[PBE] LaIrP (I41md): calculated band-gap energy = 0.00 eV; vs observed: band gap = 0 eV (a metal, no gap)
[HSE06] HfTeS (Cm): calculated band-gap energy = 0.77 eV
[r2SCAN+rVV10] CsAgPdF4 (I-4m2): calculated band-gap energy = 1.58 eV
[r2SCAN+rVV10] Be2MgSe3 (Cmc21): calculated band-gap energy = 3.65 eV
[r2SCAN] AgF6GaMg (Imma): calculated band-gap energy = 3.32 eV
[r2SCAN+rVV10] Ag2I6Tc (R-3): calculated band-gap energy = 0.62 eV
[r2SCAN+U] BaK2MnO8V2 (P-3m1): calculated band-gap energy = 3.02 eV
[r2SCAN] Sc2MnCo5B2 (P4/mbm): calculated band-gap energy = 0.00 eV
[HSE06] BaCdO8S2 (R-3m): calculated band-gap energy = 5.37 eV
[HSE06] AlKO4Ti (I-4): calculated band-gap energy = 6.20 eV
[HSE06] Cs2H6MgSr (Fm-3m): calculated band-gap energy = 4.05 eV
[r2SCAN0] F6NaRb2Tl (Fm-3m): calculated band-gap energy = 7.04 eV